First-principles data

Q: What does CHGNet 0.3.0 (machine-learned potential) give for NbVO5 (P4/nmm)?
A: The shear modulus (Hill average) is 25.71 GPa, the Young's modulus (Hill average) is 67.93 GPa, the elastic constant C11 is 143.4 GPa, the elastic constant C12 is 44.18 GPa, the elastic constant C13 is 47.35 GPa and the elastic constant C33 is 59.89 GPa.

Q: What does r²SCAN+rVV10 give for Pb3Ta2O8 (#166)?
A: The formation energy is -2.2 eV/atom.

Q: What does PBEsol give for Al4PAs3 (Pmm2) (-1.5% uniaxial strain along [001])?
A: The volume is 22 Å³/atom.

Task: estimate the DD-r²SCANH+SOC result for Mg2ScAl3O8 (#8).
Answer: calculated band gap 6.7 eV